First-principles data

Calculations on a Zn atom (bonded to 4 O; 3.63 Å from the defect) at an O vacancy holding one H (charge -1; as H on metal; the missing O was bonded to 1 In, 1 Ga and 1 Zn; nearest metals Ga at 1.4 Å, In at 1.7 Å, Zn at 2.2 Å, Zn at 3.3 Å and In at 3.5 Å) in amorphous InGaZnO4 with LAK on r2SCAN geometries (remark: such values missed their lab check; a learned potential made the glass; metals trap two of the electrons, and in HSE06 such forms are almost never as stable as charge +1) yield a ⁶⁷Zn C_Q of -22.5 MHz.